Relaxed structures from a DFT study of interstitial H in amorphous In-Nb oxide (In:Nb = 5:1)

They can include metastable forms and reference structures, such as a clean host or a free molecule. Learned potentials proposed many of the starting structures, and made any amorphous part.

A periodic cell (HIn50Nb10O100, charge +1), relaxed in r2SCAN:
161
Lattice="12.7522 0 0 0 12.7522 0 0 0 12.7522" pbc="T T T"
In 4.531 0.889 0.08
O 12.455 12.008 0.172
In 11.773 3.013 0.314
O 3.623 8.743 0.348
In 1.969 10.221 0.295
O 0.848 1.913 0.432
In 7.701 2.099 0.545
O 3.677 2.702 0.645
O 4.436 5.659 0.731
O 7.278 0.06 1.019
In 2.687 6.858 1
Nb 12.252 8.225 0.97
O 11.035 9.628 1.278
O 6.399 9.965 1.415
O 2.407 11.898 1.385
O 8.696 4.518 1.495
In 6.508 5.083 1.541
O 6.974 7.2 1.498
In 0.546 0.33 1.761
O 11.132 1.529 1.823
O 1.141 8.997 1.799
O 6.458 2.834 1.973
O 11.483 4.317 2.036
O 9.586 11.991 1.954
O 4.66 0.221 2.055
O 2.032 5.134 2.071
In 4.807 8.855 2.11
Nb 7.655 11.273 2.072
In 3.784 4.026 2.192
O 12.153 7.115 2.43
Nb 9.851 4.723 2.95
O 9.603 6.604 2.989
O 3.265 7.68 3.016
O 8.669 9.746 2.985
O 12.025 12.135 3.15
In 0.321 5.236 3.159
In 10.658 10.479 3.203
Nb 3.313 12.026 3.177
O 5.376 5.092 3.29
In 7.897 7.858 3.268
O 1.775 0.781 3.434
Nb 10.443 0.859 3.416
In 5.852 1.31 3.384
O 4.316 10.416 3.454
O 6.978 11.869 3.735
O 8.55 1.299 3.777
O 4.065 2.703 3.772
O 10.214 2.945 3.947
O 5.945 8.242 3.894
In 1.307 8.903 3.948
O 1.817 10.962 3.926
H 2.075 6.563 4.175
In 4.564 6.674 4.447
O 11.804 9.194 4.386
O 8.442 4.546 4.501
O 11.356 5.312 4.53
O 1.189 6.733 4.546
O 4.253 0.181 4.59
In 10.821 7.342 4.648
O 9.97 11.953 4.599
O 0.965 3.74 4.776
O 11.716 1.242 4.933
In 2.377 2.174 4.908
In 0.486 12.314 4.884
O 6.592 2.326 5.077
Nb 8.565 2.7 5.204
O 3.33 5.14 5.162
O 8.669 7.572 5.245
In 5.279 9.729 5.246
In 5.022 3.776 5.363
In 11.83 3.401 5.581
In 8.182 11.743 5.622
O 5.834 5.585 6.027
O 1.245 9.317 5.996
O 1.934 0.439 6.138
O 4.224 8.024 6.108
In 7.901 5.795 6.264
In 1.697 5.357 6.361
O 7.057 10.084 6.374
O 8.672 0.85 6.479
O 3.723 2.538 6.611
O 10.1 2.855 6.556
In 4.043 0.221 6.697
O 10.939 7.975 6.686
In 12.078 9.728 6.739
O 4.262 10.779 6.735
O 12.266 11.805 6.709
O 7.721 3.565 6.913
In 10.81 0.666 7.001
In 8.738 8.679 7.094
O 9.605 10.637 7.13
O 6.113 12.712 7.097
O 12.597 4.543 7.262
In 2.825 9.321 7.322
O 9.677 5.729 7.413
O 1.027 6.923 7.62
O 12.583 1.611 7.706
In 4.948 6.596 7.693
O 7.107 7.322 7.667
In 7.105 1.605 7.79
In 11.661 6.42 7.9
O 3.074 5.217 8.138
In 1.119 12.691 8.072
In 6.125 10.896 8.16
In 9.246 3.964 8.391
O 1.625 10.534 8.527
O 3.186 0.384 8.616
O 3.587 7.915 8.731
O 5.571 2.563 8.759
In 3.556 3.091 8.76
O 11.851 9.483 8.856
In 12.735 3.259 8.989
O 10.265 0.266 9.054
O 8.83 8.736 9.232
In 9.566 10.967 9.232
Nb 2.059 6.678 9.346
O 8.279 2.177 9.477
O 10.756 3.194 9.524
O 5.683 5.759 9.475
O 4.755 10.302 9.509
O 7.57 11.579 9.533
In 7.422 6.961 9.749
O 1.729 2.614 9.8
O 0.779 5.335 9.921
O 11.336 6.579 9.941
O 1.154 8.169 9.905
O 8.18 4.897 9.951
O 0.298 12.016 9.97
Nb 0.4 10.043 10.099
In 3.647 11.96 10.271
In 6.471 3.326 10.448
Nb 9.909 1.539 10.492
In 10.289 8.253 10.673
O 4.125 3.766 10.767
In 4.066 8.803 10.831
O 10.69 10.325 10.899
O 3.135 6.768 11.036
O 2.502 10.342 11.038
O 11.645 1.705 11.306
O 5.948 7.897 11.253
In 4.883 5.675 11.423
In 0.644 0.527 11.536
O 2.77 0.718 11.533
Nb 12.458 5.844 11.541
O 9.257 0.105 11.591
O 8.618 7.177 11.581
In 7.174 12.096 11.56
O 6.37 1.599 11.731
In 2.37 3.053 11.841
O 5.122 11.9 11.8
In 8.913 5 11.935
O 0.232 9.504 11.962
O 9.199 2.77 12.066
O 10.969 4.774 12.088
O 0.649 4.297 12.191
O 6.758 4.647 12.206
O 11.23 7.344 12.356
O 8.315 10.469 12.628
O 0.844 6.905 12.729
In 7.369 8.571 12.666
In 10.425 11.344 12.744

A periodic cell (HIn50Nb10O100, charge +1), relaxed in HSE06:
161
Lattice="12.7522 0 0 0 12.7522 0 0 0 12.7522" pbc="T T T"
In 10.374 11.338 0.004
In 4.511 0.895 0.08
O 12.366 12.035 0.2
In 11.796 3.024 0.333
In 2.023 10.16 0.311
O 3.633 8.705 0.352
O 0.825 1.885 0.452
In 7.701 2.073 0.527
O 3.655 2.697 0.623
O 4.444 5.619 0.693
Nb 12.274 8.233 0.949
O 7.253 0.053 1.016
In 2.714 6.817 0.995
O 11.046 9.608 1.276
O 6.37 9.946 1.44
O 2.36 11.841 1.422
O 8.71 4.518 1.532
In 6.519 5.072 1.525
O 7.013 7.177 1.504
In 0.532 0.299 1.776
O 1.134 8.992 1.834
O 11.102 1.541 1.859
O 9.553 11.974 1.948
O 6.47 2.804 1.953
Nb 7.626 11.263 2.038
O 4.598 0.218 2.058
O 11.491 4.32 2.056
O 2.028 5.103 2.057
In 4.788 8.851 2.13
In 3.782 4.014 2.171
O 12.153 7.095 2.348
O 3.356 7.564 2.949
Nb 9.866 4.725 2.954
O 9.604 6.592 3.036
O 8.632 9.753 2.974
In 0.337 5.27 3.153
In 10.614 10.482 3.178
Nb 3.29 12.011 3.194
O 12.01 12.135 3.178
O 5.383 5.059 3.26
In 7.902 7.861 3.268
O 1.764 0.766 3.444
Nb 10.472 0.863 3.447
In 5.808 1.319 3.363
O 4.282 10.406 3.471
O 6.96 11.902 3.692
O 4.053 2.702 3.761
O 8.607 1.271 3.862
O 5.96 8.238 3.908
O 10.213 2.963 3.953
H 2.106 6.761 4.02
In 1.103 8.981 3.997
O 1.797 10.968 3.98
In 4.591 6.641 4.427
O 11.699 9.166 4.366
O 8.467 4.539 4.524
O 11.396 5.336 4.535
O 1.239 6.816 4.468
O 4.223 0.169 4.587
O 9.976 11.928 4.609
In 10.767 7.321 4.72
O 0.97 3.757 4.788
O 11.721 1.26 4.935
In 2.374 2.182 4.902
In 0.475 12.336 4.915
O 6.609 2.339 5.03
Nb 8.574 2.707 5.209
O 3.357 5.128 5.166
O 8.653 7.582 5.266
In 5.285 9.709 5.25
In 5.029 3.763 5.351
In 8.153 11.803 5.535
In 11.825 3.431 5.574
O 5.849 5.565 6.023
O 4.212 8.012 6.069
O 1.107 9.355 6.05
O 1.92 0.473 6.151
In 1.716 5.381 6.315
In 7.907 5.787 6.274
O 7.081 10.153 6.363
O 8.663 0.824 6.518
O 10.116 2.823 6.547
O 3.736 2.539 6.602
In 4.016 0.217 6.695
O 10.943 7.957 6.732
O 4.257 10.756 6.721
O 12.26 11.845 6.737
In 11.935 9.79 6.826
O 7.745 3.533 6.912
In 10.804 0.694 7.045
O 6.064 -0.001 7.124
In 8.711 8.687 7.105
O 9.704 10.562 7.186
O 12.616 4.538 7.259
In 2.782 9.303 7.255
O 9.702 5.681 7.38
O 1.051 6.897 7.597
O 7.105 7.319 7.648
In 4.966 6.617 7.671
In 7.107 1.609 7.804
O 12.578 1.596 7.753
In 11.683 6.397 7.906
O 3.102 5.242 8.117
In 6.108 10.931 8.143
In 1.124 12.707 8.094
In 9.254 3.953 8.398
O 1.705 10.536 8.547
O 3.179 0.342 8.613
In 3.595 3.158 8.739
O 3.591 7.937 8.677
O 5.596 2.607 8.759
In 12.745 3.259 8.979
O 11.891 9.528 8.954
O 10.255 0.267 9.09
O 8.82 8.673 9.223
Nb 2.099 6.668 9.316
In 9.539 10.973 9.256
O 8.288 2.18 9.482
O 10.766 3.179 9.518
O 5.691 5.806 9.463
O 4.81 10.327 9.537
O 7.557 11.576 9.528
O 1.773 2.681 9.746
In 7.434 6.968 9.749
O 8.192 4.907 9.941
O 0.811 5.372 9.931
O 11.363 6.57 9.938
O 1.21 8.162 9.866
O 0.362 11.999 9.994
Nb 0.534 10.028 10.08
In 3.641 11.955 10.274
Nb 9.906 1.541 10.512
In 6.491 3.31 10.464
In 10.297 8.239 10.66
O 4.145 3.77 10.76
In 4.107 8.792 10.789
O 3.182 6.773 10.968
O 10.488 10.293 10.959
O 2.57 10.312 11.059
O 11.622 1.706 11.328
O 5.97 7.906 11.258
In 4.901 5.664 11.402
O 2.729 0.711 11.535
Nb 12.484 5.843 11.537
In 7.15 12.093 11.549
O 9.217 0.133 11.598
In 0.598 0.493 11.578
O 8.631 7.172 11.592
O 6.36 1.601 11.732
In 2.372 3.028 11.8
O 5.108 11.939 11.795
In 8.935 5.001 11.916
O 0.278 9.546 11.938
O 9.179 2.782 12.059
O 10.99 4.788 12.1
O 0.653 4.276 12.16
O 6.785 4.648 12.198
O 11.287 7.357 12.319
O 0.881 6.899 12.706
In 7.371 8.552 12.68
O 8.239 10.486 12.68

A periodic cell (HIn50Nb10O100, charge +1), relaxed in r2SCAN:
161
Lattice="12.7522 0 0 0 12.7522 0 0 0 12.7522" pbc="T T T"
In 4.496 0.8 0.047
O 12.548 12.047 0.092
In 1.928 10.26 0.311
O 0.881 1.942 0.419
In 11.792 3.033 0.356
O 3.641 8.771 0.38
In 7.67 2.071 0.603
O 3.676 2.65 0.697
O 4.386 5.677 0.657
Nb 12.266 8.25 0.941
In 2.665 6.912 1.022
O 7.289 0.044 1.107
O 11.124 9.709 1.238
O 6.422 9.988 1.376
O 2.441 11.927 1.376
O 8.659 4.534 1.451
In 6.456 5.138 1.512
O 6.971 7.221 1.486
In 0.556 0.357 1.724
O 11.146 1.506 1.8
O 1.182 8.944 1.783
O 4.672 0.244 2.041
O 6.421 2.934 1.966
O 11.482 4.31 2.044
O 9.615 12 1.965
O 2.022 5.18 2.069
In 4.863 8.831 2.101
Nb 7.688 11.218 2.115
In 3.762 4.071 2.153
O 12.064 7.143 2.383
O 8.778 9.661 2.827
Nb 9.818 4.7 2.941
O 9.623 6.561 2.996
In 0.307 5.301 3.136
O 3.252 7.725 3.059
O 12.046 12.14 3.107
In 10.714 10.454 3.193
Nb 3.296 12.011 3.167
In 5.675 1.493 3.347
O 5.258 5.188 3.267
In 7.951 7.83 3.277
O 1.765 0.793 3.432
Nb 10.418 0.812 3.379
O 4.327 10.434 3.384
O 8.493 1.178 3.8
O 3.99 2.872 3.852
O 10.136 2.857 3.885
O 5.993 8.257 3.851
O 1.83 10.93 3.909
O 6.995 11.496 3.858
In 1.422 8.79 3.983
O 11.889 9.257 4.412
O 4.264 0.237 4.536
O 8.422 4.492 4.47
O 11.255 5.198 4.501
In 4.503 6.744 4.484
O 0.713 6.808 4.608
In 11.072 7.306 4.611
O 10.015 11.916 4.587
O 0.988 3.779 4.763
In 0.484 12.295 4.849
O 11.712 1.226 4.915
In 2.35 2.167 4.948
O 6.545 2.351 5.047
In 5.459 9.893 5.122
Nb 8.534 2.628 5.179
O 8.78 7.59 5.222
In 11.812 3.359 5.534
In 5.022 3.831 5.482
In 8.259 11.706 5.664
O 3.437 5.378 5.758
O 5.959 5.643 5.944
O 1.398 9.275 6.033
O 1.958 0.401 6.123
In 1.424 5.534 6.137
O 4.435 8.212 6.066
In 8.015 5.803 6.179
O 7.121 10.067 6.445
O 8.672 0.834 6.481
O 10.077 2.836 6.519
O 3.758 2.491 6.63
O 4.341 10.871 6.637
In 4.086 0.252 6.654
O 10.99 7.974 6.673
In 12.214 9.681 6.708
O 12.299 11.785 6.69
O 7.7 3.523 6.899
In 10.828 0.66 6.998
In 8.848 8.692 7.074
O 9.647 10.682 7.146
O 6.122 12.717 7.149
O 12.501 4.549 7.214
In 2.989 9.417 7.346
O 9.664 5.705 7.444
H 3.291 4.882 7.519
In 5.174 6.807 7.554
O 12.617 1.638 7.663
O 0.937 6.886 7.665
O 7.248 7.332 7.654
In 7.094 1.612 7.802
In 11.595 6.406 7.926
In 1.11 12.683 8.033
In 6.13 10.875 8.17
O 2.746 4.747 8.318
In 9.229 3.923 8.38
O 3.47 7.648 8.457
O 3.207 0.474 8.62
O 1.73 10.604 8.553
O 5.56 2.529 8.838
O 11.941 9.506 8.822
In 3.481 2.721 8.928
In 0.014 3.312 8.941
O 10.268 0.285 9.053
O 8.887 8.762 9.226
In 9.56 10.99 9.238
Nb 1.998 6.712 9.325
O 4.584 10.128 9.303
O 5.638 5.869 9.38
O 8.258 2.163 9.478
O 10.768 3.153 9.499
O 7.542 11.52 9.571
In 7.448 6.953 9.747
O 8.158 4.877 9.945
O 1.166 8.194 9.917
O 0.301 12.048 9.944
O 1.528 2.432 10.025
O 0.742 5.311 9.963
O 11.317 6.599 9.959
Nb 0.409 10.092 10.107
In 3.616 11.882 10.204
Nb 9.906 1.551 10.509
In 6.533 3.243 10.502
In 10.298 8.284 10.69
O 4.039 3.71 10.796
O 10.751 10.357 10.868
O 3.177 6.851 10.981
In 4.108 8.822 10.95
O 2.504 10.312 11.067
O 6.011 7.976 11.223
In 4.836 5.627 11.322
In 0.688 0.658 11.432
O 11.569 1.704 11.411
O 2.827 0.627 11.506
O 9.253 0.088 11.585
Nb 12.421 5.849 11.557
O 8.631 7.167 11.571
In 7.195 12.059 11.607
O 5.137 11.787 11.703
O 6.345 1.529 11.79
In 8.882 4.995 11.945
O 0.223 9.512 11.947
O 9.071 2.764 12.021
In 2.34 3.139 11.96
O 10.941 4.747 12.068
O 6.69 4.67 12.159
O 0.634 4.354 12.291
O 11.21 7.349 12.364
O 8.38 10.468 12.634
O 0.844 6.934 12.699
In 7.42 8.582 12.664
In 10.489 11.394 12.727

A periodic cell (HIn50Nb10O100, charge +1), relaxed in HSE06:
161
Lattice="12.7522 0 0 0 12.7522 0 0 0 12.7522" pbc="T T T"
In 4.475 0.831 0.034
O 12.476 12.085 0.082
In 1.963 10.229 0.295
O 0.844 1.927 0.417
In 11.779 3.042 0.369
O 3.66 8.764 0.393
In 7.673 2.044 0.612
O 4.361 5.688 0.625
O 3.64 2.668 0.7
Nb 12.288 8.247 0.924
In 2.667 6.934 1.057
O 7.28 0.051 1.181
O 11.165 9.703 1.225
O 6.425 9.973 1.411
O 2.393 11.877 1.408
O 8.675 4.543 1.466
In 6.457 5.15 1.486
O 7.056 7.189 1.476
In 0.544 0.335 1.711
O 11.111 1.516 1.818
O 1.193 8.93 1.767
O 6.426 2.944 1.945
O 4.608 0.274 2.034
O 9.618 11.991 1.982
In 3.748 4.105 2.131
O 11.468 4.304 2.059
O 2.021 5.219 2.104
In 4.83 8.895 2.133
Nb 7.702 11.203 2.116
O 12.068 7.135 2.329
O 8.806 9.644 2.8
Nb 9.811 4.692 2.953
O 9.634 6.542 3.043
In 0.286 5.303 3.128
O 3.249 7.76 3.085
O 12.051 12.148 3.109
O 5.244 5.223 3.22
In 10.73 10.445 3.174
Nb 3.27 12.027 3.177
In 5.608 1.548 3.315
In 7.965 7.835 3.268
O 1.752 0.792 3.428
Nb 10.434 0.803 3.388
O 4.33 10.486 3.41
O 3.968 2.918 3.841
O 6 8.266 3.823
O 8.536 1.134 3.864
O 10.113 2.852 3.878
O 1.831 10.938 3.941
O 7.036 11.425 3.872
In 1.396 8.798 3.995
O 11.875 9.231 4.399
O 4.226 0.276 4.527
O 8.435 4.47 4.485
O 11.263 5.187 4.503
In 4.514 6.752 4.477
O 0.69 6.806 4.594
In 11.066 7.291 4.633
O 10.06 11.888 4.591
O 0.978 3.768 4.772
O 11.704 1.23 4.907
In 2.352 2.171 4.935
In 0.475 12.31 4.853
O 6.546 2.37 4.998
In 5.503 9.901 5.117
Nb 8.532 2.604 5.176
O 8.767 7.593 5.229
In 11.796 3.357 5.529
In 5.009 3.83 5.484
In 8.316 11.681 5.646
O 3.428 5.387 5.737
O 5.958 5.621 5.946
O 4.492 8.22 6.046
O 1.371 9.251 6.049
O 1.94 0.428 6.125
In 1.417 5.53 6.109
In 8.018 5.793 6.167
O 8.642 0.798 6.508
O 10.071 2.788 6.501
O 7.133 10.104 6.471
In 4.055 0.247 6.65
O 3.77 2.49 6.621
O 4.346 10.874 6.602
O 11.001 7.959 6.688
In 12.189 9.684 6.721
O 12.304 11.781 6.688
O 7.71 3.489 6.893
In 10.811 0.657 7.017
In 8.841 8.675 7.076
O 12.504 4.512 7.219
O 9.671 10.643 7.161
O 6.038 0.009 7.254
In 3.009 9.414 7.297
O 9.686 5.653 7.399
H 3.276 4.878 7.5
In 5.2 6.809 7.547
O 7.265 7.296 7.648
O 12.589 1.602 7.685
O 0.926 6.823 7.666
In 7.059 1.639 7.805
In 11.595 6.372 7.924
In 1.107 12.689 8.034
In 6.127 10.898 8.178
O 2.774 4.737 8.32
O 3.443 7.608 8.345
In 9.226 3.913 8.374
O 1.806 10.616 8.545
O 3.193 0.495 8.628
O 5.581 2.602 8.897
In 3.495 2.725 8.945
In 12.745 3.283 8.935
O 11.983 9.561 8.857
O 10.258 0.268 9.082
O 8.904 8.703 9.201
In 9.537 10.967 9.239
Nb 2.029 6.7 9.293
O 4.596 10.142 9.295
O 5.638 5.946 9.412
O 8.269 2.145 9.457
O 10.753 3.13 9.486
O 7.538 11.479 9.597
In 7.45 6.98 9.768
O 8.175 4.884 9.941
O 1.226 8.195 9.858
O 0.357 12.029 9.946
O 1.483 2.416 10.035
O 0.783 5.33 10.003
O 11.348 6.591 9.951
Nb 0.526 10.08 10.065
In 3.616 11.892 10.201
Nb 9.894 1.534 10.509
In 6.653 3.224 10.532
In 10.315 8.265 10.673
O 3.929 3.708 10.806
O 3.239 6.891 10.897
O 10.582 10.324 10.91
In 4.174 8.833 10.953
O 2.57 10.291 11.071
O 6.097 8.112 11.198
In 4.789 5.554 11.297
In 0.649 0.653 11.428
O 11.525 1.716 11.424
O 2.795 0.598 11.526
O 9.211 0.124 11.61
Nb 12.444 5.849 11.558
O 8.652 7.171 11.58
In 7.183 12.049 11.615
O 5.134 11.832 11.693
O 6.339 1.534 11.815
In 8.898 5.014 11.945
O 0.258 9.557 11.888
O 8.998 2.787 11.984
In 2.283 3.126 11.969
O 6.678 4.692 12.139
O 10.952 4.758 12.061
O 0.617 4.362 12.329
O 11.259 7.355 12.336
O 0.877 6.947 12.673
In 7.452 8.587 12.694
O 8.343 10.51 12.715
In 10.459 11.389 12.73

A periodic cell (HIn50Nb10O100, charge -1), relaxed in r2SCAN:
161
Lattice="12.7522 0 0 0 12.7522 0 0 0 12.7522" pbc="T T T"
In 10.411 11.376 0.005
In 4.514 0.918 0.072
O 12.421 12.054 0.189
In 11.835 3.072 0.292
In 1.994 10.217 0.337
O 0.876 1.937 0.396
O 3.672 8.793 0.424
In 7.712 2.132 0.537
O 3.656 2.737 0.6
O 4.467 5.669 0.752
In 2.696 6.887 0.916
O 7.289 0.095 1.043
Nb 12.259 8.241 0.951
O 11.023 9.642 1.266
O 6.384 9.981 1.44
O 2.401 11.931 1.37
O 8.706 4.537 1.479
In 6.53 5.09 1.563
O 6.984 7.221 1.555
In 0.538 0.374 1.763
O 11.19 1.535 1.827
O 1.146 8.967 1.802
O 4.653 0.217 2.042
O 6.461 2.832 1.974
O 11.537 4.35 2.01
O 2.033 5.153 1.976
O 9.594 12.01 1.971
Nb 7.646 11.287 2.068
In 3.766 4.035 2.178
In 4.837 8.824 2.169
O 12.115 7.129 2.399
Nb 9.906 4.733 2.935
O 9.641 6.601 3.023
O 3.233 7.692 3.033
O 8.646 9.758 2.991
In 0.41 5.309 3.192
In 10.652 10.462 3.199
Nb 3.313 11.992 3.169
O 12.041 12.117 3.151
O 5.36 5.075 3.292
In 7.94 7.845 3.335
O 1.777 0.739 3.446
Nb 10.463 0.846 3.407
In 5.848 1.292 3.375
O 4.366 10.416 3.487
O 4.059 2.682 3.741
O 6.971 11.891 3.736
O 8.568 1.265 3.798
O 10.21 2.921 3.897
O 1.84 10.89 3.863
O 5.945 8.18 3.95
In 1.345 8.771 3.98
In 4.457 6.628 4.423
O 11.784 9.243 4.42
O 8.421 4.52 4.465
O 11.288 5.217 4.491
O 4.235 0.163 4.585
O 0.951 3.685 4.638
O 9.988 11.933 4.61
O 0.76 6.808 4.684
In 11.069 7.281 4.678
O 11.723 1.213 4.927
In 2.369 2.162 4.903
In 0.51 12.217 4.882
O 6.595 2.305 5.068
O 3.282 5.072 5.133
Nb 8.575 2.706 5.175
In 5.014 3.752 5.344
O 8.725 7.545 5.274
In 5.271 9.67 5.286
In 11.858 3.387 5.533
In 8.19 11.728 5.599
O 5.827 5.553 6.018
O 1.22 9.451 5.988
O 1.92 0.403 6.137
O 4.169 7.95 6.118
In 7.916 5.776 6.248
In 1.655 5.567 6.251
O 7.081 10.067 6.373
O 8.68 0.814 6.495
O 10.115 2.84 6.511
O 3.736 2.487 6.589
In 4.021 0.152 6.686
O 10.995 7.933 6.727
O 12.284 11.819 6.749
In 12.017 9.745 6.752
O 4.244 10.687 6.776
O 7.746 3.552 6.898
In 10.824 0.693 6.988
O 12.64 4.589 7.14
In 8.783 8.624 7.102
O 9.662 10.587 7.126
O 6.094 12.69 7.077
In 2.763 9.152 7.316
O 9.703 5.729 7.402
O 12.595 1.648 7.69
In 4.96 6.561 7.692
O 1.157 7.027 7.674
O 7.099 7.289 7.665
In 7.117 1.583 7.762
In 11.768 6.428 7.989
O 3.108 5.221 8.077
In 1.1 12.715 8.095
In 6.136 10.882 8.15
In 9.258 3.985 8.385
O 3.167 0.284 8.598
O 1.707 10.374 8.61
O 5.599 2.572 8.707
In 3.6 3.158 8.709
O 3.603 7.859 8.81
In 0.02 3.337 8.923
O 11.862 9.489 8.907
O 10.29 0.279 9.048
O 8.752 8.775 9.226
In 9.553 11.002 9.211
O 8.287 2.183 9.455
O 10.778 3.177 9.48
O 5.669 5.772 9.505
Nb 2.171 6.548 9.46
O 7.567 11.649 9.507
O 4.83 10.32 9.561
O 1.782 2.634 9.705
O 0.428 5.389 9.664
In 7.411 6.979 9.768
O 11.115 6.622 9.945
O 8.167 4.902 9.951
O 0.376 11.96 9.967
O 1.041 7.952 10.103
Nb 0.521 9.906 10.084
In 3.647 11.941 10.284
In 6.496 3.317 10.427
H 2.46 5.086 10.396
Nb 9.926 1.564 10.483
In 10.222 8.324 10.686
O 4.267 3.677 10.765
In 4.153 8.841 10.879
O 10.546 10.362 10.928
O 2.56 10.31 11.087
O 3.238 6.947 11.203
O 11.649 1.716 11.312
O 6.02 7.941 11.271
In 4.871 5.635 11.441
Nb 12.403 5.908 11.445
In 0.633 0.501 11.526
O 2.766 0.73 11.505
O 9.247 0.141 11.589
O 8.604 7.194 11.616
In 7.173 12.136 11.553
O 6.392 1.594 11.726
In 2.378 3.086 11.752
O 5.124 11.924 11.817
In 8.908 5.028 11.941
O 9.196 2.796 12.036
O 0.629 4.319 12.015
O 0.25 9.568 11.995
O 10.962 4.818 12.072
O 6.765 4.647 12.223
O 11.225 7.4 12.32
O 0.804 6.884 12.719
In 7.385 8.588 12.719
O 8.285 10.517 12.68

A periodic cell (HIn50Nb10O100, charge -1), relaxed in HSE06:
161
Lattice="12.7522 0 0 0 12.7522 0 0 0 12.7522" pbc="T T T"
In 10.388 11.357 0.016
In 4.491 0.928 0.064
O 12.38 12.05 0.194
In 11.819 3.054 0.312
In 2.009 10.194 0.313
O 0.84 1.901 0.399
O 3.675 8.786 0.425
In 7.703 2.087 0.553
O 3.622 2.745 0.607
O 4.43 5.694 0.717
In 2.677 6.924 0.938
Nb 12.272 8.232 0.91
O 7.281 0.076 1.1
O 11.078 9.638 1.263
O 2.377 11.881 1.4
O 8.706 4.557 1.502
In 6.521 5.113 1.54
O 7.051 7.198 1.541
O 6.399 9.97 1.47
In 0.52 0.348 1.76
O 1.175 8.918 1.77
O 11.164 1.519 1.854
O 6.457 2.862 1.949
O 4.604 0.255 2.043
O 11.512 4.322 2.03
O 2.023 5.206 2.004
O 9.599 11.996 1.993
In 3.745 4.087 2.143
Nb 7.666 11.26 2.103
In 4.808 8.886 2.174
O 12.118 7.105 2.315
O 8.711 9.711 2.929
Nb 9.885 4.723 2.952
O 9.659 6.581 3.071
O 3.242 7.734 3.063
In 0.37 5.305 3.167
In 10.686 10.44 3.198
Nb 3.276 12.008 3.182
O 12.042 12.118 3.156
In 5.728 1.411 3.345
O 5.328 5.121 3.253
In 7.96 7.843 3.324
O 1.76 0.75 3.436
Nb 10.46 0.82 3.419
O 4.35 10.466 3.486
O 4.009 2.765 3.739
O 7.023 11.73 3.788
O 8.583 1.212 3.855
O 10.177 2.9 3.89
O 5.964 8.219 3.905
O 1.833 10.908 3.908
In 1.355 8.762 3.97
In 4.486 6.675 4.429
O 11.828 9.21 4.4
O 8.442 4.498 4.485
O 11.284 5.202 4.494
O 4.206 0.218 4.566
O 0.718 6.794 4.648
O 10.024 11.902 4.609
O 0.951 3.705 4.671
In 11.084 7.271 4.7
O 11.711 1.21 4.931
In 2.355 2.167 4.9
In 0.49 12.252 4.886
O 6.58 2.351 5.017
Nb 8.573 2.675 5.176
O 3.304 5.156 5.188
In 5.34 9.724 5.246
O 8.723 7.558 5.284
In 4.99 3.793 5.355
In 11.832 3.382 5.519
In 8.254 11.701 5.623
O 5.858 5.559 6.012
O 1.303 9.32 6.002
O 1.905 0.432 6.132
O 4.283 8.013 6.112
In 1.601 5.548 6.202
In 7.945 5.772 6.243
O 7.076 10.095 6.409
O 8.662 0.798 6.514
O 10.11 2.797 6.495
O 3.728 2.52 6.581
In 4.011 0.193 6.68
O 11.017 7.94 6.739
O 4.278 10.757 6.698
O 12.29 11.768 6.725
In 12.152 9.682 6.79
O 7.764 3.525 6.893
In 10.819 0.668 7.015
In 8.788 8.636 7.106
O 6.046 0.003 7.16
O 12.62 4.527 7.156
O 9.603 10.612 7.16
In 2.888 9.25 7.309
O 9.73 5.677 7.387
O 12.574 1.573 7.75
In 5.005 6.593 7.676
O 1.085 6.908 7.678
O 7.143 7.257 7.671
In 7.11 1.617 7.778
In 11.742 6.381 7.988
O 3.145 5.239 8.096
In 1.107 12.67 8.093
In 6.137 10.932 8.158
In 9.246 3.968 8.399
O 1.72 10.43 8.543
O 3.159 0.305 8.59
O 5.614 2.65 8.713
In 3.609 3.18 8.715
O 3.6 7.857 8.738
In 0.003 3.3 8.92
O 11.889 9.549 8.929
O 10.254 0.27 9.079
O 8.786 8.73 9.213
In 9.528 10.985 9.233
Nb 2.195 6.516 9.393
O 8.274 2.174 9.475
O 10.765 3.149 9.478
O 5.659 5.841 9.524
O 4.754 10.339 9.471
O 7.546 11.592 9.566
O 1.789 2.684 9.692
O 0.459 5.383 9.726
In 7.411 6.992 9.785
O 11.158 6.619 9.95
O 8.161 4.896 9.953
O 1.149 8.039 9.987
O 0.428 11.95 9.983
Nb 0.591 9.878 10.059
In 3.626 11.964 10.272
H 2.493 5.107 10.382
Nb 9.901 1.548 10.499
In 6.499 3.303 10.466
In 10.228 8.297 10.686
O 4.256 3.657 10.778
In 4.168 8.843 10.815
O 10.447 10.328 10.958
O 3.254 6.974 11.126
O 2.591 10.313 11.076
O 6.066 8.069 11.229
O 11.606 1.706 11.332
In 4.811 5.606 11.415
In 0.588 0.478 11.535
O 2.736 0.734 11.517
Nb 12.403 5.865 11.459
O 9.221 0.149 11.61
O 8.607 7.182 11.619
In 7.162 12.104 11.594
In 2.352 3.054 11.749
O 6.371 1.592 11.759
O 5.109 11.95 11.789
In 8.897 5.018 11.941
O 9.149 2.79 12.043
O 0.272 9.568 11.958
O 0.618 4.286 12.052
O 10.953 4.795 12.075
O 6.745 4.675 12.211
O 11.241 7.376 12.31
O 0.827 6.879 12.65
In 7.395 8.587 12.73
O 8.271 10.521 12.719
